LAK gives rhombohedral La₂Au₄AgAl intermetallic in R-3m a density of electronic states g(E) within roughly 0.2 eV on either side of the Fermi level of 0.455 states/eV per atom.
DFT (PBEsol) gives orthorhombic BaGe (barium germanide) in Cmcm a density of electronic states g(E) within roughly 0.2 eV on either side of the Fermi level of 0.322 states/eV per atom and an average vF of 3.307 10⁵ m/s.